PBE gives niobium subcarbide (Nb2C) (space group P-3m1) (remark: doubtful) a mean Fermi speed of 2.780 10⁵ m/s.
RPBE predicts that the ScNb2VB4(010) surface (space group Amm2) (film thickness 5.0 Å) has a work function of 3.3 eV.
PBE+D3(BJ) predicts that WHfS2Te2 (space group P-6m2) has an electronic density of states near the Fermi level (within about 0.4 eV) of 0.497 states/eV per atom.
r2SCAN+D3(BJ) predicts that the Li2GaPTe(110) surface (space group P4/mmm) (film thickness 5.0 Å) (remark: doubtful: it includes the strain energy of another functional's geometry) has a surface energy γ of 0.4 J m⁻².
LDA predicts that Al6NP2As3 (space group Cm) has a V/N of 19 A^3/atom.
PBE predicts that the (110) face of bismuth tantalate (BiTaO4) (space group I41/amd) (film thickness 7.9 Å) has a CBM depth below vacuum of 4.3 eV.
PBE predicts that palladium (Pd) (remark: doubtful) has an electronic density of states near the Fermi level (within about 0.4 eV) of 1.602 states/eV per atom.
PBE predicts that HgZn3S2Se2 (space group Cm) (remark: doubtful) has a relative permittivity ε_r (electronic contribution, averaged over directions) of 8.087 and a directionally averaged long-wavelength refractive index of 2.844.
PBE gives SrCaMg2O8 (space group P-1) an average electron effective mass of 1.72 m₀.
PET-OMAD-S (machine-learned potential) predicts that the ordered CdS0.25Se0.75(010) surface (space group Cm) (film thickness 6.4 Å) has a surface energy γ of 0.3 J m⁻².
PBE gives the ordered Hf0.5Zr0.5O2(110) surface (space group I41/a) (film thickness 5.4 Å) a calculated min. direct gap of 2.873 eV.
rVV10 gives a 2D sheet of ScGe2SbS5 (space group P3m1) (number of layers: 1) (remark: doubtful) a valence band maximum below the vacuum level of 5.5 eV.
PBEsol predicts that a neutral Al-on-Bi antisite in rhombohedral BiAlO3 (relative to the pure elements, supercell of 40 atoms) has an E_f of -2.1 eV.
PET-MAD-S 1.6 (machine-learned potential) gives Zn4SiGe3N8 (space group P1) a formation energy per atom of -0.4 eV/atom.
PBEsol predicts that a neutral vacant C site (site 1 of 3) in ordered Si1.5Ge0.5C (space group Pmm2) (calculated in a cell of 24 atoms) has an electronic density of states near the Fermi level (within about 0.4 eV) of 0.180 states/eV per atom.
MACE-MPA-0+D3(BJ) (machine-learned potential) predicts that In6Ga2Se5S3 (space group P3m1) has a bulk modulus K of 30 GPa.